Formula  Symmetry  Theory  Compression modulus [GPa]
CaAuPdGe₂  I4̄m2  PET-OMat-S (machine-learned potential)  77
Mo₂RhAl  Pmmm  DFT (PBEsol)  239
HfZrIr₂As₂  P4̄m2  DFT (PBEsol)  172
Ba₂AgAuP₂  P6̄m2  PET-OMat-S (machine-learned potential)  56
Re₂FeSn₃  Cmmm  SevenNet-0 (machine-learned potential)  122
CrB-type YGe  -  DFT (PBEsol)  87
ScVN₂  R3̄m  PET-MAD-S 1.6 (machine-learned potential)  256
La₃AuAl₃Si₂  P6̄2m  PET-OMat-S (machine-learned potential)  73
MgLu₃Y₂  P4/mmm  HSE06 hybrid DFT  41
Ti₂WNi  P4/mmm  EAM (force field)  163
MgCdZn₂O₄  I4̄2m  PET-MAD-S 1.6+D3(BJ) (machine-learned potential)  132
InGaBAlAs₄  Pm  PET-OMAD-S (machine-learned potential)  70